Calculated properties

[PBEsol] hcp Ru (11-20) in P63/mmc, 5.4 Å thick film: DOS near E_F (about ±0.2 eV) = 1.629 states/eV per atom
[PBEsol] Ga3Al4P7 in R3m, neutral Ga on the Al site (site 2 of 4), 42-atom supercell, referenced to the pure elements: E_f = 0.34 eV